Relaxed structures from a DFT study of Mo at the coincidence interface of Ir(111) with β-Si3N4(0001)

They can include metastable forms and reference structures, such as a clean host or a free molecule. Learned potentials proposed many of the starting structures, and made any amorphous part.

A slab (Ir125MoN96Si72), relaxed in r2SCAN with the first 67 atoms held:
294
Lattice="13.5935 0 0 -6.7967 11.7723 0 0 0 34.08" pbc="T T F"
N 4.512 0.007 15.265
N 11.263 1.143 15.309
N 2.021 1.412 15.267
N 6.974 1.462 15.267
Si 5.238 1.579 15.294
N 4.63 4.959 15.343
N 0.153 5.286 15.309
N 8.916 5.365 15.309
N -2.256 8.92 15.267
N 1.944 9.202 15.343
N 6.962 9.406 15.343
Si -1.286 10.365 15.294
Si -4.009 11.622 15.294
Si -1.24 2.526 15.41
Si 9.57 3.73 15.41
Si -1.59 5.539 15.41
Si 5.612 6.444 15.424
Si 2.74 7.608 15.424
Si 5.184 9.514 15.424
N 11.308 3.931 15.517
N 4.512 7.856 15.495
Si 10.638 0.276 16.682
Si 7.883 1.437 16.733
Si 1.588 2.211 16.733
N 4.718 2.366 16.71
N 2.419 3.825 16.675
Si 4.221 4.007 16.731
Si 1.216 5.178 16.682
Si 8.479 6.34 16.682
N 6.784 6.451 16.665
N 2.16 6.59 16.665
N -4.545 8.058 16.675
Si -2.731 8.146 16.733
Si 7.99 9.528 16.731
Si 1.325 10.032 16.731
N -0.345 10.422 16.71
N 4.593 10.525 16.665
N -4.431 10.778 16.71
N 2.068 11.683 16.675
N -0.155 2.509 16.801
N 9.012 2.798 16.801
N -2.118 6.487 16.801
Ir 4.514 1.592 18.641
Ir 10.074 1.666 18.585
Ir 0.295 3.995 18.585
Ir 9.963 6.134 18.585
Ir -3.658 10.989 18.641
Ir -0.913 10.986 18.641
Ir -0.835 1.588 18.661
Ir 8.554 3.848 18.661
Ir 7.115 6.255 18.73
Ir -0.98 6.359 18.661
Ir 1.825 6.401 18.73
Ir 4.596 10.91 18.73
Ir 11.308 3.931 18.84
Ir 3.032 3.961 18.783
Ir 5.827 3.951 18.783
Ir 8.624 8.521 18.783
Ir 0.473 8.669 18.783
Ir 7.236 10.947 18.783
Ir 1.879 11.084 18.783
Ir 1.815 1.53 18.889
Ir 7.179 1.582 18.889
Ir 4.49 6.31 18.857
Ir 3.184 8.647 18.857
Ir 5.862 8.61 18.857
Ir -2.255 8.682 18.889
Mo 7.098 3.572 6.027
N 4.582 0.095 6.495
N 11.213 3.934 6.528
N 4.49 7.852 6.522
N 11.295 1.091 6.715
N 2.078 1.456 6.705
Si 5.312 1.815 6.672
Si 9.402 3.597 6.692
N 4.698 4.937 6.722
N 0.13 5.332 6.737
N -2.302 8.992 6.737
N 6.968 9.236 6.684
N 2.036 9.3 6.704
N 8.29 4.99 6.846
Si 2.884 0.085 6.928
N 7.033 1.774 6.865
Si 5.39 9.31 6.947
Si 12.084 2.472 6.953
Si -1.46 5.332 6.979
Si 5.328 6.399 7.003
Si 2.789 7.912 6.957
Si -1.486 10.362 6.957
Si 1.536 2.33 8.033
N 2.255 3.96 8.047
N 9.024 7.795 7.996
Si -2.801 8.046 8.04
Si 8.004 9.276 8.016
Si 10.816 0.201 8.057
N -0.261 2.551 8.137
Si 4.02 4.113 8.082
Si 1.182 5.36 8.051
Si 8.237 6.205 8.109
N 2.297 6.79 8.142
Si 1.519 10.157 8.06
N 4.709 10.312 8.148
N -0.247 10.429 8.141
N -4.504 10.72 8.102
N 2.256 11.756 8.073
Si 8.087 1.427 8.189
N 4.686 2.488 8.179
N -2.147 6.373 8.151
N 6.501 6.547 8.223
N 9.182 2.788 8.255
N -2.303 11.77 9.524
N 11.354 1.007 9.579
N 1.963 1.451 9.556
N 7.02 1.456 9.598
Si 5.243 1.629 9.571
Si -1.234 2.471 9.619
Si 9.565 3.749 9.62
N -2.256 3.938 9.581
N 4.52 4.971 9.589
N 0.227 5.43 9.577
N 8.767 5.351 9.573
Si -1.54 5.565 9.625
Si 2.716 7.691 9.626
N 4.491 7.876 9.574
N -2.271 8.857 9.561
N 1.961 9.287 9.574
N 7.031 9.334 9.553
Si 5.264 9.494 9.62
Si -1.258 10.324 9.599
Si -4.086 11.611 9.582
Si 5.518 6.424 9.67
N 9.049 0.007 11.021
Si 10.815 0.19 11.014
Si 8.01 1.449 11.029
Si 1.523 2.316 10.998
N -0.245 2.488 11.048
N 4.753 2.497 11.014
N 2.246 3.935 11.014
Si 4.01 4.113 11.018
Si 1.207 5.37 11.012
Si 8.317 6.233 11.017
N -2.055 6.417 11.049
N 2.24 6.817 11.045
N 9.037 7.852 11
Si -2.792 8.035 11
Si 7.997 9.291 11.002
Si 1.521 10.161 11.015
N -0.251 10.325 11.017
N 4.753 10.343 11.043
N -4.571 10.741 11.008
N 9.051 2.895 11.062
N 6.545 6.416 11.063
N 4.511 0.007 12.425
N 2.002 1.444 12.439
Si 5.236 1.631 12.446
N -2.278 8.887 12.441
Si -1.247 10.34 12.45
Si -4.054 11.598 12.443
N 11.328 1.045 12.458
N 7.011 1.465 12.456
Si -1.243 2.495 12.492
Si 9.546 3.751 12.5
N 11.311 3.933 12.514
N 4.528 4.972 12.467
N 0.208 5.39 12.456
N 8.802 5.364 12.458
Si -1.558 5.551 12.494
Si 5.555 6.421 12.509
Si 2.747 7.668 12.495
N 4.511 7.854 12.502
N 2.007 9.283 12.461
N 7 9.309 12.455
Si 5.231 9.476 12.493
N 9.05 -0.001 13.935
Si 10.817 0.195 13.895
Si 8.013 1.447 13.885
Si 1.517 2.316 13.876
N -0.254 2.483 13.934
N 4.742 2.497 13.878
N 9.041 2.898 13.94
N 2.251 3.94 13.933
Si 4.03 4.118 13.907
Si 1.198 5.371 13.894
Si 8.321 6.23 13.896
N -2.046 6.415 13.934
N 6.561 6.425 13.927
N 2.248 6.798 13.92
N 9.032 7.857 13.929
Si -2.789 8.031 13.878
Si 7.986 9.309 13.901
Si 1.517 10.14 13.905
N -0.244 10.332 13.876
N 4.729 10.344 13.919
N -4.559 10.736 13.873
Ir 11.317 0.819 20.843
Ir 0.403 5.488 20.844
Ir 8.612 5.475 20.844
Ir 0.422 0.787 20.996
Ir 3.198 0.764 20.951
Ir 5.828 0.762 20.952
Ir 8.602 0.817 21.022
Ir -0.931 3.138 21.004
Ir 1.762 3.138 21.019
Ir 4.485 3.136 20.956
Ir 9.948 3.147 21.004
Ir 7.237 3.155 20.995
Ir -2.279 5.496 21.004
Ir 3.112 5.493 20.971
Ir 5.866 5.467 20.985
Ir -3.624 7.824 21.019
Ir -0.919 7.839 20.997
Ir 7.252 7.818 20.971
Ir 1.772 7.871 20.983
Ir 4.512 7.851 21.02
Ir -4.985 10.185 20.954
Ir 0.443 10.232 20.955
Ir 3.17 10.242 20.972
Ir 5.899 10.217 20.985
Ir -2.286 10.257 20.953
Ir 1.79 0 23.196
Ir 4.512 0.004 23.216
Ir 7.23 0.009 23.179
Ir 9.955 -0.001 23.189
Ir 0.422 2.351 23.202
Ir 3.149 2.354 23.18
Ir 5.869 2.363 23.197
Ir 8.591 2.372 23.204
Ir 11.303 2.352 23.187
Ir -0.918 4.71 23.184
Ir 1.793 4.722 23.189
Ir 4.499 4.707 23.186
Ir 7.221 4.724 23.196
Ir 9.948 4.72 23.185
Ir -2.273 7.06 23.204
Ir 0.449 7.069 23.196
Ir 3.142 7.075 23.193
Ir 5.869 7.054 23.193
Ir 8.582 7.062 23.19
Ir -3.639 9.418 23.178
Ir -0.921 9.421 23.196
Ir 1.795 9.436 23.186
Ir 4.526 9.426 23.194
Ir 7.243 9.414 23.186
Ir 5.867 11.762 23.195
Ir 1.791 1.57 25.412
Ir 4.506 1.572 25.39
Ir 7.227 1.578 25.413
Ir 9.952 1.581 25.392
Ir 12.665 1.572 25.403
Ir 0.427 3.929 25.391
Ir 3.143 3.927 25.394
Ir 5.871 3.931 25.4
Ir 8.589 3.933 25.403
Ir 11.308 3.928 25.403
Ir -0.921 6.281 25.403
Ir 1.788 6.282 25.404
Ir 4.51 6.283 25.403
Ir 7.235 6.279 25.404
Ir 9.953 6.277 25.393
Ir -2.28 8.638 25.412
Ir 0.435 8.637 25.401
Ir 3.154 8.639 25.401
Ir 5.874 8.636 25.402
Ir 8.597 8.629 25.395
Ir -3.639 10.988 25.39
Ir -0.924 10.999 25.39
Ir 1.797 11.002 25.395
Ir 4.513 10.998 25.404
Ir 7.229 10.991 25.4
Ir 0.436 0.785 27.582
Ir 3.156 0.787 27.575
Ir 5.869 0.786 27.576
Ir 8.59 0.795 27.574
Ir 11.304 0.787 27.575
Ir -0.929 3.146 27.576
Ir 1.787 3.139 27.573
Ir 4.513 3.146 27.56
Ir 7.228 3.144 27.579
Ir 9.953 3.146 27.577
Ir -2.284 5.492 27.577
Ir 0.438 5.495 27.576
Ir 3.149 5.498 27.569
Ir 5.871 5.494 27.576
Ir 8.591 5.502 27.576
Ir -3.638 7.85 27.573
Ir 7.231 7.848 27.569
Ir -0.926 7.855 27.579
Ir 1.789 7.852 27.575
Ir 4.512 7.853 27.576
Ir -5.007 10.206 27.56
Ir -2.285 10.209 27.577
Ir 0.437 10.205 27.56
Ir 3.154 10.209 27.569
Ir 5.875 10.21 27.575

A slab (Ir125MoN96Si72), relaxed in r2SCAN with the first 67 atoms held:
294
Lattice="13.5935 0 0 -6.7967 11.7723 0 0 0 34.08" pbc="T T F"
N 4.512 0.007 15.265
N 11.263 1.143 15.309
N 2.021 1.412 15.267
N 6.974 1.462 15.267
Si 5.238 1.579 15.294
N 4.63 4.959 15.343
N 0.153 5.286 15.309
N 8.916 5.365 15.309
N -2.256 8.92 15.267
N 1.944 9.202 15.343
N 6.962 9.406 15.343
Si -1.286 10.365 15.294
Si -4.009 11.622 15.294
Si -1.24 2.526 15.41
Si 9.57 3.73 15.41
Si -1.59 5.539 15.41
Si 5.612 6.444 15.424
Si 2.74 7.608 15.424
Si 5.184 9.514 15.424
N 11.308 3.931 15.517
N 4.512 7.856 15.495
Si 10.638 0.276 16.682
Si 7.883 1.437 16.733
Si 1.588 2.211 16.733
N 4.718 2.366 16.71
N 2.419 3.825 16.675
Si 4.221 4.007 16.731
Si 1.216 5.178 16.682
Si 8.479 6.34 16.682
N 6.784 6.451 16.665
N 2.16 6.59 16.665
N -4.545 8.058 16.675
Si -2.731 8.146 16.733
Si 7.99 9.528 16.731
Si 1.325 10.032 16.731
N -0.345 10.422 16.71
N 4.593 10.525 16.665
N -4.431 10.778 16.71
N 2.068 11.683 16.675
N -0.155 2.509 16.801
N 9.012 2.798 16.801
N -2.118 6.487 16.801
Ir 4.514 1.592 18.641
Ir 10.074 1.666 18.585
Ir 0.295 3.995 18.585
Ir 9.963 6.134 18.585
Ir -3.658 10.989 18.641
Ir -0.913 10.986 18.641
Ir -0.835 1.588 18.661
Ir 8.554 3.848 18.661
Ir 7.115 6.255 18.73
Ir -0.98 6.359 18.661
Ir 1.825 6.401 18.73
Ir 4.596 10.91 18.73
Ir 11.308 3.931 18.84
Ir 3.032 3.961 18.783
Ir 5.827 3.951 18.783
Ir 8.624 8.521 18.783
Ir 0.473 8.669 18.783
Ir 7.236 10.947 18.783
Ir 1.879 11.084 18.783
Ir 1.815 1.53 18.889
Ir 7.179 1.582 18.889
Ir 4.49 6.31 18.857
Ir 3.184 8.647 18.857
Ir 5.862 8.61 18.857
Ir -2.255 8.682 18.889
N -2.262 3.955 6.535
N 4.466 7.872 6.497
N -2.28 11.704 6.463
Si 2.649 7.619 6.622
Mo 0.214 8.321 6.583
Si -1.186 10.239 6.569
N 11.29 1.096 6.72
N 2.067 1.416 6.721
N 6.962 1.36 6.729
N 4.475 5.038 6.702
N 8.871 5.385 6.695
N 6.947 9.275 6.729
N 0.092 5.8 6.782
N -1.915 8.672 6.813
Si 2.844 0.026 6.94
Si 5.367 1.396 6.932
Si 5.293 6.401 6.932
N 1.916 9.184 6.916
Si 12.117 2.443 6.968
Si 9.609 3.987 6.952
Si -1.479 5.441 7.017
Si 5.358 9.276 6.969
Si 1.537 2.315 8.042
N 2.196 3.957 8.017
Si 3.979 4.132 8.025
Si 8.315 6.248 8.039
N 9.045 7.87 8.038
Si 7.983 9.287 8.05
N 9.066 0.043 8.093
Si 10.824 0.203 8.073
Si 7.992 1.449 8.052
N 4.688 2.456 8.111
N -0.255 2.577 8.146
N 9.076 2.885 8.141
Si 1.194 5.427 8.088
N 6.534 6.461 8.127
Si -2.795 8.007 8.116
N -0.213 10.261 8.128
N -4.479 10.686 8.127
N 2.295 6.791 8.183
Si 1.571 10.239 8.207
N 4.67 10.307 8.156
N -2.215 6.329 8.253
N 4.532 0.002 9.498
N 11.353 1.011 9.583
N 1.977 1.444 9.559
N 7.03 1.486 9.565
Si 5.258 1.64 9.585
Si -1.246 2.471 9.634
Si 9.506 3.769 9.624
N 11.294 3.911 9.578
N 4.528 4.934 9.556
N 0.2 5.406 9.588
N 8.75 5.369 9.565
Si 5.55 6.386 9.605
Si 2.755 7.684 9.594
N 4.532 7.85 9.55
N -2.285 8.86 9.585
N 2.043 9.314 9.629
N 7.021 9.342 9.573
Si 5.253 9.479 9.623
Si -1.246 10.286 9.564
Si -4.054 11.604 9.589
Si -1.567 5.534 9.677
N 9.047 0.009 11.027
Si 10.813 0.184 11.021
Si 8.005 1.442 11.008
Si 1.527 2.317 11
N -0.246 2.491 11.047
N 4.748 2.498 11.007
N 9.034 2.894 11.044
N 2.245 3.937 11.002
Si 4.011 4.119 11.002
Si 1.211 5.379 11.016
Si 8.305 6.234 11.009
N 6.541 6.401 11.034
N 2.244 6.825 11.037
N 9.03 7.852 11.013
Si -2.805 8.034 11.025
Si 7.995 9.294 11.011
N -0.246 10.314 11.005
N 4.75 10.341 11.046
N -4.556 10.739 11.01
N -2.068 6.412 11.079
Si 1.531 10.157 11.052
N 4.512 0.008 12.416
N 2.002 1.445 12.439
N 7.009 1.463 12.442
Si 5.236 1.629 12.445
N -2.278 8.888 12.449
Si -1.243 10.34 12.443
Si -4.051 11.598 12.447
N 11.326 1.044 12.458
Si -1.243 2.492 12.497
Si 9.542 3.753 12.494
N 11.31 3.93 12.508
N 4.528 4.971 12.454
N 0.21 5.391 12.459
N 8.797 5.361 12.452
Si -1.556 5.549 12.514
Si 5.554 6.421 12.488
Si 2.749 7.664 12.492
N 4.512 7.856 12.495
N 2.009 9.281 12.483
N 7.001 9.313 12.461
Si 5.231 9.475 12.496
N 9.048 0 13.934
Si 10.815 0.194 13.898
Si 8.009 1.446 13.88
Si 1.52 2.318 13.879
N -0.253 2.484 13.933
N 4.744 2.498 13.872
N 9.039 2.898 13.931
N 2.253 3.94 13.927
Si 4.033 4.121 13.903
Si 1.202 5.372 13.898
Si 8.317 6.226 13.894
N -2.048 6.414 13.942
N 6.557 6.423 13.915
N 2.252 6.796 13.92
N 9.031 7.854 13.93
Si -2.791 8.031 13.886
Si 7.986 9.308 13.906
Si 1.516 10.141 13.917
N -0.245 10.335 13.873
N 4.728 10.345 13.919
N -4.558 10.736 13.873
Ir 11.317 0.819 20.842
Ir 0.403 5.487 20.844
Ir 8.612 5.475 20.843
Ir 0.422 0.786 20.996
Ir 3.198 0.764 20.951
Ir 5.829 0.762 20.952
Ir 8.602 0.817 21.022
Ir -0.931 3.138 21.004
Ir 1.762 3.138 21.02
Ir 4.485 3.136 20.956
Ir 9.948 3.147 21.004
Ir 7.237 3.155 20.995
Ir -2.279 5.496 21.004
Ir 3.113 5.493 20.971
Ir 5.866 5.467 20.985
Ir -3.624 7.824 21.019
Ir -0.919 7.839 20.997
Ir 7.252 7.818 20.971
Ir 1.772 7.871 20.983
Ir 4.512 7.851 21.019
Ir -4.985 10.185 20.954
Ir 0.444 10.232 20.955
Ir 3.17 10.242 20.973
Ir 5.899 10.217 20.986
Ir -2.286 10.257 20.953
Ir 1.79 0 23.196
Ir 4.512 0.003 23.216
Ir 7.23 0.009 23.179
Ir 9.955 -0.001 23.189
Ir 0.422 2.351 23.202
Ir 3.149 2.354 23.18
Ir 5.869 2.363 23.196
Ir 8.591 2.372 23.204
Ir 11.303 2.352 23.188
Ir -0.918 4.71 23.185
Ir 1.793 4.722 23.189
Ir 4.499 4.707 23.186
Ir 7.221 4.724 23.196
Ir 9.948 4.72 23.185
Ir -2.273 7.059 23.204
Ir 0.449 7.069 23.196
Ir 3.142 7.075 23.193
Ir 5.87 7.054 23.193
Ir 8.582 7.062 23.19
Ir -3.638 9.418 23.178
Ir -0.92 9.421 23.196
Ir 1.795 9.436 23.186
Ir 4.526 9.426 23.194
Ir 7.243 9.414 23.186
Ir 5.867 11.762 23.195
Ir 1.791 1.57 25.412
Ir 4.506 1.572 25.39
Ir 7.227 1.578 25.413
Ir 9.952 1.58 25.392
Ir 12.665 1.572 25.403
Ir 0.427 3.929 25.391
Ir 3.143 3.927 25.394
Ir 5.871 3.93 25.4
Ir 8.589 3.933 25.403
Ir 11.309 3.928 25.403
Ir -0.921 6.281 25.403
Ir 1.788 6.282 25.404
Ir 4.51 6.282 25.403
Ir 7.235 6.279 25.404
Ir 9.953 6.277 25.393
Ir -2.279 8.638 25.413
Ir 0.435 8.637 25.401
Ir 3.154 8.639 25.401
Ir 5.874 8.636 25.402
Ir 8.597 8.629 25.395
Ir -3.639 10.988 25.39
Ir -0.924 10.999 25.39
Ir 1.797 11.002 25.395
Ir 4.514 10.998 25.404
Ir 7.23 10.991 25.4
Ir 0.436 0.785 27.582
Ir 3.156 0.786 27.575
Ir 5.869 0.786 27.576
Ir 8.59 0.795 27.575
Ir 11.304 0.787 27.575
Ir -0.929 3.146 27.576
Ir 1.787 3.139 27.573
Ir 4.513 3.146 27.56
Ir 7.228 3.143 27.579
Ir 9.953 3.146 27.577
Ir -2.284 5.492 27.577
Ir 0.438 5.495 27.576
Ir 3.149 5.498 27.569
Ir 5.871 5.494 27.576
Ir 8.591 5.501 27.576
Ir -3.638 7.85 27.573
Ir 7.231 7.848 27.569
Ir -0.926 7.855 27.579
Ir 1.79 7.852 27.575
Ir 4.512 7.852 27.576
Ir -5.007 10.206 27.56
Ir -2.285 10.209 27.578
Ir 0.437 10.205 27.56
Ir 3.155 10.209 27.569
Ir 5.876 10.21 27.575

A slab (Ir125MoN96Si72, net moment 2 μB), relaxed in r2SCAN with the first 67 atoms held:
294
Lattice="13.5935 0 0 -6.7967 11.7723 0 0 0 34.08" pbc="T T F"
N 4.512 0.007 15.265
N 11.263 1.143 15.309
N 2.021 1.412 15.267
N 6.974 1.462 15.267
Si 5.238 1.579 15.294
N 4.63 4.959 15.343
N 0.153 5.286 15.309
N 8.916 5.365 15.309
N -2.256 8.92 15.267
N 1.944 9.202 15.343
N 6.962 9.406 15.343
Si -1.286 10.365 15.294
Si -4.009 11.622 15.294
Si -1.24 2.526 15.41
Si 9.57 3.73 15.41
Si -1.59 5.539 15.41
Si 5.612 6.444 15.424
Si 2.74 7.608 15.424
Si 5.184 9.514 15.424
N 11.308 3.931 15.517
N 4.512 7.856 15.495
Si 10.638 0.276 16.682
Si 7.883 1.437 16.733
Si 1.588 2.211 16.733
N 4.718 2.366 16.71
N 2.419 3.825 16.675
Si 4.221 4.007 16.731
Si 1.216 5.178 16.682
Si 8.479 6.34 16.682
N 6.784 6.451 16.665
N 2.16 6.59 16.665
N -4.545 8.058 16.675
Si -2.731 8.146 16.733
Si 7.99 9.528 16.731
Si 1.325 10.032 16.731
N -0.345 10.422 16.71
N 4.593 10.525 16.665
N -4.431 10.778 16.71
N 2.068 11.683 16.675
N -0.155 2.509 16.801
N 9.012 2.798 16.801
N -2.118 6.487 16.801
Ir 4.514 1.592 18.641
Ir 10.074 1.666 18.585
Ir 0.295 3.995 18.585
Ir 9.963 6.134 18.585
Ir -3.658 10.989 18.641
Ir -0.913 10.986 18.641
Ir -0.835 1.588 18.661
Ir 8.554 3.848 18.661
Ir 7.115 6.255 18.73
Ir -0.98 6.359 18.661
Ir 1.825 6.401 18.73
Ir 4.596 10.91 18.73
Ir 11.308 3.931 18.84
Ir 3.032 3.961 18.783
Ir 5.827 3.951 18.783
Ir 8.624 8.521 18.783
Ir 0.473 8.669 18.783
Ir 7.236 10.947 18.783
Ir 1.879 11.084 18.783
Ir 1.815 1.53 18.889
Ir 7.179 1.582 18.889
Ir 4.49 6.31 18.857
Ir 3.184 8.647 18.857
Ir 5.862 8.61 18.857
Ir -2.255 8.682 18.889
Mo 6.958 3.57 6.137
N 4.548 0.046 6.494
N 11.2 3.943 6.519
N 4.501 7.828 6.532
Si 5.25 1.751 6.64
N 11.296 1.089 6.716
N 2.074 1.444 6.699
Si 9.373 3.697 6.707
N 4.863 4.875 6.741
N 0.125 5.333 6.737
N -2.294 8.957 6.729
N 6.97 9.226 6.697
N 2.051 9.296 6.708
N 8.383 5.115 6.8
Si 2.856 0.06 6.924
N 6.98 1.736 6.862
Si 12.066 2.479 6.951
Si -1.466 5.338 6.973
Si 5.377 6.397 7.013
Si 2.798 7.904 6.96
Si 5.391 9.301 6.955
Si -1.494 10.332 6.957
Si 1.536 2.328 8.022
N 2.272 3.961 8.02
Si 1.184 5.354 8.046
N 9.035 7.817 8.03
Si -2.798 8.042 8.048
Si 8.003 9.271 8.033
Si 10.811 0.201 8.053
N -0.264 2.557 8.129
Si 4.043 4.094 8.076
Si 8.273 6.219 8.107
N 2.308 6.779 8.14
Si 1.519 10.158 8.058
N 4.704 10.307 8.149
N -0.251 10.42 8.136
N -4.514 10.716 8.112
N 2.248 11.762 8.067
Si 8.069 1.431 8.173
N 4.675 2.461 8.173
N 9.139 2.819 8.239
N -2.146 6.37 8.157
N 6.528 6.562 8.241
N -2.304 11.764 9.527
N 11.348 1.007 9.576
N 1.961 1.452 9.55
N 7.016 1.454 9.596
Si 5.241 1.62 9.57
Si -1.235 2.47 9.614
Si 9.554 3.755 9.618
N -2.261 3.932 9.576
N 4.532 4.966 9.579
N 0.23 5.423 9.574
N 8.777 5.36 9.586
Si -1.542 5.559 9.623
Si 2.72 7.689 9.626
N 4.494 7.873 9.578
N -2.263 8.856 9.566
N 1.962 9.285 9.572
N 7.026 9.336 9.564
Si 5.263 9.493 9.624
Si -1.256 10.322 9.6
Si -4.086 11.612 9.584
Si 5.53 6.426 9.674
N 9.048 0.006 11.02
Si 10.812 0.19 11.013
Si 8.008 1.448 11.026
Si 1.522 2.316 10.994
N -0.246 2.487 11.044
N 4.753 2.495 11.012
N 2.248 3.934 11.008
Si 4.013 4.111 11.013
Si 1.208 5.369 11.01
Si 8.322 6.236 11.022
N -2.052 6.415 11.048
N 2.241 6.815 11.045
N 9.039 7.856 11.012
Si -2.79 8.034 11.002
Si 7.997 9.292 11.008
Si 1.522 10.16 11.013
N -0.248 10.326 11.017
N 4.749 10.343 11.046
N -4.572 10.743 11.011
N 9.048 2.895 11.061
N 6.548 6.417 11.07
N 4.511 0.007 12.427
N 2.002 1.445 12.437
Si 5.236 1.631 12.445
N -2.276 8.887 12.442
Si -1.246 10.341 12.45
Si -4.053 11.599 12.444
N 11.327 1.045 12.457
N 7.011 1.465 12.455
Si -1.243 2.494 12.49
Si 9.545 3.751 12.498
N 11.311 3.932 12.513
N 4.528 4.971 12.464
N 0.21 5.388 12.455
N 8.804 5.364 12.463
Si -1.557 5.55 12.493
Si 5.555 6.421 12.511
Si 2.747 7.667 12.495
N 4.511 7.854 12.505
N 2.007 9.282 12.461
N 6.999 9.311 12.46
Si 5.231 9.476 12.495
Si 10.816 0.195 13.894
Si 8.013 1.447 13.884
Si 1.517 2.316 13.875
N -0.254 2.483 13.934
N 4.742 2.498 13.878
N 9.042 2.898 13.94
N 2.251 3.939 13.932
Si 4.031 4.117 13.905
Si 1.198 5.371 13.893
Si 8.321 6.23 13.897
N -2.045 6.414 13.935
N 6.561 6.425 13.929
N 2.248 6.797 13.921
N 9.032 7.857 13.933
Si -2.788 8.031 13.878
Si 7.987 9.309 13.902
Si 1.517 10.14 13.904
N -0.243 10.332 13.877
N 4.728 10.344 13.921
N -4.559 10.736 13.874
N 2.253 11.771 13.935
Ir 11.317 0.819 20.843
Ir 0.403 5.488 20.844
Ir 8.612 5.475 20.844
Ir 0.422 0.787 20.996
Ir 3.198 0.764 20.951
Ir 5.828 0.762 20.952
Ir 8.602 0.817 21.022
Ir -0.931 3.138 21.004
Ir 1.762 3.138 21.019
Ir 4.485 3.136 20.956
Ir 9.948 3.147 21.004
Ir 7.237 3.155 20.995
Ir -2.279 5.496 21.004
Ir 3.112 5.493 20.971
Ir 5.866 5.467 20.984
Ir -3.624 7.824 21.019
Ir -0.919 7.839 20.997
Ir 7.252 7.818 20.971
Ir 1.772 7.871 20.983
Ir 4.512 7.851 21.02
Ir -4.985 10.185 20.954
Ir 0.443 10.232 20.955
Ir 3.17 10.242 20.972
Ir 5.899 10.217 20.985
Ir -2.286 10.257 20.953
Ir 1.79 0 23.196
Ir 4.512 0.004 23.216
Ir 7.23 0.009 23.179
Ir 9.955 -0.001 23.189
Ir 0.422 2.351 23.202
Ir 3.148 2.354 23.179
Ir 5.869 2.363 23.197
Ir 8.59 2.372 23.204
Ir 11.303 2.352 23.187
Ir -0.918 4.71 23.184
Ir 1.793 4.722 23.189
Ir 4.499 4.708 23.186
Ir 7.221 4.724 23.196
Ir 9.948 4.72 23.185
Ir -2.273 7.06 23.204
Ir 0.449 7.069 23.196
Ir 3.142 7.076 23.193
Ir 5.869 7.054 23.193
Ir 8.582 7.062 23.19
Ir -3.639 9.419 23.178
Ir -0.921 9.421 23.196
Ir 1.795 9.436 23.186
Ir 4.525 9.426 23.194
Ir 7.242 9.414 23.186
Ir 5.867 11.762 23.195
Ir 1.791 1.57 25.412
Ir 4.505 1.572 25.39
Ir 7.227 1.579 25.413
Ir 9.952 1.581 25.392
Ir 12.665 1.572 25.403
Ir 0.427 3.929 25.391
Ir 3.142 3.927 25.394
Ir 5.87 3.931 25.4
Ir 8.589 3.933 25.403
Ir 11.308 3.929 25.403
Ir -0.922 6.281 25.403
Ir 1.788 6.282 25.404
Ir 4.51 6.283 25.403
Ir 7.235 6.279 25.404
Ir 9.952 6.278 25.393
Ir -2.28 8.638 25.413
Ir 0.435 8.637 25.401
Ir 3.153 8.64 25.401
Ir 5.873 8.636 25.402
Ir 8.597 8.63 25.395
Ir -3.639 10.988 25.39
Ir -0.925 10.999 25.39
Ir 1.797 11.002 25.395
Ir 4.513 10.998 25.404
Ir 7.229 10.991 25.4
Ir 0.436 0.785 27.582
Ir 3.155 0.787 27.575
Ir 5.869 0.787 27.576
Ir 8.59 0.795 27.574
Ir 11.304 0.787 27.575
Ir -0.93 3.146 27.576
Ir 1.786 3.139 27.573
Ir 4.512 3.146 27.56
Ir 7.227 3.144 27.579
Ir 9.953 3.147 27.577
Ir -2.285 5.492 27.577
Ir 0.438 5.495 27.576
Ir 3.149 5.499 27.569
Ir 5.87 5.494 27.576
Ir 8.59 5.502 27.576
Ir 7.231 7.848 27.569
Ir -3.639 7.85 27.573
Ir -0.927 7.855 27.579
Ir 1.789 7.852 27.575
Ir 4.512 7.853 27.576
Ir -5.007 10.206 27.56
Ir -2.285 10.21 27.577
Ir 0.437 10.205 27.559
Ir 3.154 10.209 27.569
Ir 5.875 10.21 27.575
